crystal; space group; case; functional; remark; result; expt.
ZnHgSeTe; Pmn2₁, no. 31; +1% uniaxial strain along [100], other dimensions held; HSE; -; theoretical direct band gap 0.575 eV; -
lithium vanadium fluoride (Li₂VF₆); P-31m, no. 162; -; GGA-PBEsol; -; volume 9.9 Å^3/atom; -
silver indium antimonide (AgIn₂Sb); P4/mmm, no. 123; -; r²SCAN; -; "near-Fermi-level density of states (DOS, window half-width ≈ 0.2 eV) 0.404 states/eV per atom; ⟨vF⟩ 10.61 10⁵ m/s"; -
rubidium aluminum phosphide (RbAlP); C2/m, no. 12; +1.6% uniaxial strain along [010], other dimensions held; GGA-PBEsol; -; "harmonic average of the effective mass of holes over crystal directions 0.453 m_e; total energy per atom referenced to zero strain 1.274 meV atom⁻¹; uniaxial stress (tension positive) 1.107 GPa"; -
WIr4Ag3; I4/mmm; -; HSE; -; "elastic modulus C33 259.0 GPa; elastic modulus C44 100.7 GPa; ν_VRH 0.338; polycrystalline longitudinal sound velocity 4.340 km/s; polycrystalline transverse sound velocity 2.148 km/s; Debye temperature from elastic wave velocities 289.0 K"; -
fcc argon; Fm-3m, no. 225; -; HSE06+D3; -; density ρ 1.531 g/cm3; density = 1.8 g/cm³ (solid, single crystal)
cesium lanthanum arsenide (CsLaAs); Imm2, no. 44; -; r²SCAN; -; formation energy from the elements -0.54 eV atom⁻¹; -
krypton; Fm-3m, no. 225; -; optB86b-vdW; -; theoretical band gap 7.19 eV; Kr (solid, Fm-3m): band gap = 11.6 eV (single crystal)
La3Hg3Sb4; I-43d; -; PET-OMat-S (machine-learned potential); -; "G_VRH 11.21 GPa; VRH-averaged elastic modulus E 31.52 GPa; elastic modulus C11 65.47 GPa; elastic modulus C12 50.64 GPa; elastic modulus C44 14.80 GPa; ν_VRH 0.406"; -
intermetallic Pd₅Ni₄; Immm, no. 71; -2% uniaxial strain along [100]; MEAM (force field); -; "total energy per atom referenced to zero strain 3.343 meV atom⁻¹; uniaxial stress (tension positive) -4.228 GPa"; -
indium gallium oxide (InGaO₃); Cmc2₁, no. 36; -1% biaxial strain in the (010) plane; rev-vdW-DF2; -; me* 0.21 m_e; -
Bi₂TeO₆; Aea2, no. 41; +1.5% biaxial strain in the (001) plane, other dimensions held; r²SCAN; -; mean in-plane normal stress in the tension-positive convention 3.619 GPa; -
tungstic oxide; P4/nmm, no. 129; +4.5% shear strain between [100] and [001]; HSE; doubtful; harmonic average of the effective mass of holes over crystal directions 1.532 m_e; -
Zn₅HgS₅Se; P3m1, no. 156; -2.4% uniaxial strain along [0001]; revTPSS; -; "median photon energy of the optical transitions 5.950 eV; total energy per atom referenced to zero strain 5.938 meV atom⁻¹; uniaxial stress (tension positive) -2.464 GPa"; -
AlCdZnRh₄Ti; P4mm, no. 99; +1% uniaxial strain along [001]; SevenNet-0 (machine-learned potential); -; volume 14.8 Å^3/atom; -
HgAg₃KC₆N₆; P312, no. 149; -; GW (G0W0 from HSE06); -; theoretical direct band gap 5.186 eV; -
hafnium zirconium titanium nitride (Hf₆ZrTiN₂); I4/mmm, no. 139; -; HSE; -; near-Fermi-level density of states (DOS, window half-width ≈ 0.4 eV) 0.722 states/eV per atom; -
barium titanium oxide; Amm2, no. 38; +4.5% shear strain between [010] and [100]; HSE; -; theoretical band gap 3.84 eV; unstrained BaTiO3 (tetragonal, P4mm): band gap = 3.3 eV
Sr2Rh2Ru; Immm; -; PET-OMat-S (machine-learned potential); -; volume 22.8 Å^3/atom; -
AlGa₅P₂As₄; Pmm2, no. 25; +3.6% shear strain between [010] and [001]; SCAN; doubtful; me* 0.18 m_e; -
cesium silver cadmium telluride (CsAgCdTe₂); I-4m2, no. 119; -; mTASK; -; me* 0.32 m_e; -
cadmium scandium oxide (CdSc₂O₄); P-42m, no. 111; -; MACE-MPA-0 (machine-learned potential); without LO-TO splitting; highest-frequency Γ mode without LO–TO splitting 612 cm⁻¹; -
cobalt ruthenium nickel silicide (Co₃RuNi₄Si₄); P-1, no. 2; -1% biaxial strain in the (100) plane; r2SCAN+SOC; -; theoretical band gap 0.00 eV; -
magnesium zinc oxide (Mg₃ZnO₄); Pmmm, no. 47; +1% biaxial strain in the (100) plane; PET-OMat-S+D3(BJ) (machine-learned potential); -; volume 9.6 Å^3/atom; -